OAc⁻ + Co DEA channel of gaseous Co(OAc) by CCSD(T)//ωB97X-D3(BJ) (remark: not checked against measurements; spin-contaminated) -> thermochemical threshold energy at 0 K 0.78 eV
GeCl2(NC4H8) + Cl⁻ channel of DEA to gaseous GeCl3(NC4H8), ligand: pyrrolidino by ωB97M-V//ωB97X-D3(BJ) (remark: not checked against measurements) -> thermochemical threshold energy at 0 K 0.24 eV
the gas-phase dissociative ionization e⁻ + ScOF → ScF + O⁺ + 2 e⁻ by CCSD(T)//ωB97X-D3(BJ) (remark: not checked against measurements) -> thermochemical threshold energy at 0 K 20.16 eV
Cl⁻ formation from gaseous ZrCl4 by electron-induced ion-pair dissociation, leaving ZrCl3⁺ by r2SCAN-D4//ωB97X-D3(BJ) (remark: not checked against measurements) -> thermochemical threshold energy at 0 K 9.15 eV
electron-impact fragmentation of Co(CO)(NO)(N2) gas into the anion Co(CO)(NO)⁻ and the cation N2⁺ by r2SCAN-D4//ωB97X-D3(BJ) (remark: not checked against measurements) -> thermochemical threshold energy at 0 K 14.99 eV
the gas-phase dissociative electron attachment e⁻ + SiH(NHMe) → SiH⁻ + NHMe by CCSD(T)//ωB97X-D3(BJ) (remark: not checked against measurements) -> thermochemical threshold energy at 0 K 3.08 eV
gas-phase dissociative electron attachment e⁻ + ZnEt2(NCMe) → ZnEt(NCMe) + C2H5⁻, NCMe: acetonitrile by B2GP-PLYP-D3(BJ)//ωB97X-D3(BJ) (remark: not checked against measurements) -> thermochemical threshold energy at 0 K 3.21 eV
the gas-phase dissociative ionization e⁻ + W(CO)2(N2) → W(CO)(N2) + CO⁺ + 2 e⁻ by CCSD(T)//ωB97X-D3(BJ) (remark: not checked against measurements; some of this molecule's thresholds have a large triples correction; a ground state's spin is unsure) -> thermochemical threshold energy at 0 K 16.69 eV
O-loss channel forming GeI2⁻ in DEA to gaseous GeOI2 by B2GP-PLYP-D3(BJ)//ωB97X-D3(BJ) (remark: not checked against measurements) -> thermochemical threshold energy at 0 K 1.77 eV
gas-phase dissociative ionization e⁻ + C6H5F → C6H4F⁺ (SMILES Fc1[c]cccc1) + H + 2 e⁻, parent molecule: fluorobenzene by PBE0-D3(BJ)//ωB97X-D3(BJ) -> thermochemical threshold energy at 0 K 13.76 eV
gas-phase dissociative ionization e⁻ + SnH(OMe)2 → Sn(OMe)2 + H⁺ + 2 e⁻ by B2GP-PLYP-D3(BJ)//ωB97X-D3(BJ) (remark: not checked against measurements) -> thermochemical threshold energy at 0 K 14.34 eV
the gas-phase dissociative ionization e⁻ + Rh(CO)(NO) → Rh(NO) + CO⁺ + 2 e⁻ by r2SCAN-D4//ωB97X-D3(BJ) (remark: not checked against measurements) -> thermochemical threshold energy at 0 K 16.20 eV